Calculated properties

Calculations on defect complex of Al_In and F near the interface of amorphous HfO2 on amorphous In2O3 (0.3 Å from interface 1 on the amorphous In2O3 side) with HSE06 hybrid DFT (remark: one site in one model; the passivant doesn't stay bonded at the defect; not checked against measurements) yield a fluorine binding energy with respect to interstitial F 5.8 Å into amorphous In2O3 (positive = bound), Fermi level in the middle of the amorphous In2O3 band gap of -0.32 eV and an energy to release F to an interstitial site 5.8 Å into amorphous In2O3, Fermi level at the CBM of amorphous In2O3 of -0.32 eV.